Simulation summary

HSE06 predicts that Mg$_{6}$SSe$_{5}$ in C2/m, No. 12 (remark: doubtful) has an effective mass of electrons of 0.29 m0.
HSE06 predicts that MgHg$_{2}$Se$_{2}$S in P1, No. 1 has an effective mass of electrons of 0.09 m0.
r2SCAN predicts that Ca$_{2}$Y$_{3}$LuO$_{8}$ in Cm, No. 8 has an effective mass of electrons of 0.79 m0.
r²SCAN+D3(BJ) predicts that BeZnS$_{2}$ in Pmc2$_{1}$, No. 26 has an effective mass of electrons of 0.39 m0.
PBEsol gives ordered La$_{3}$MnIn$_{0.5}$Ga$_{0.5}$S$_{7}$ in P3, No. 143 (remark: not the ground state; doubtful: the gap is so narrow that the bands may be inverted) an effective mass of electrons of 1.52 m0.
HISS gives a 2D sheet of CaSb$_{2}$O$_{4}$ in C2/m, No. 12 (2 monolayers) an effective mass of electrons of 0.77 m0.
optPBE-vdW predicts that ordered PbS$_{0.2}$Se$_{0.4}$Te$_{0.4}$ in C2/m, No. 12 (remark: doubtful) has an effective mass of electrons of 0.16 m0.
r2SCAN predicts that Bi$_{4}$O$_{4}$TeS in Cmmm, No. 65 has an effective mass of electrons of 0.18 m0.
HISS predicts that KIrF$_{6}$ in R-3m, No. 166 (remark: doubtful) has an effective mass of electrons of 6.86 m0.
LDA gives Sn$_{2}$PtS$_{6}$ in C2/m, No. 12 an effective mass of electrons of 0.43 m0.
PBEsol gives Ta$_{2}$W$_{2}$O$_{11}$ in R-3m, No. 166 an effective mass of electrons of 0.66 m0.
r2SCAN predicts that Ag$_{2}$SnSe$_{2}$Te in Cmc2$_{1}$, No. 36 (remark: doubtful: the gap is so narrow that the bands may be inverted) has an effective mass of electrons of 0.05 m0.